First-principles data

Task: estimate the r2SCAN+rVV10 result for a rocksalt MgO/ZnO (111) superlattice (1 and 1 cation planes in turn, stress-free) (remark: not checked against measurements).
Answer: energy relative to 0.5 rock-salt MgO + 0.5 wurtzite ZnO 73.5 meV per formula unit